{"compound": "Li2TlBi", "space_group": "Fm-3m", "method": "GGA-PBE", "average volume per atom [Å3/atom]": 23.1}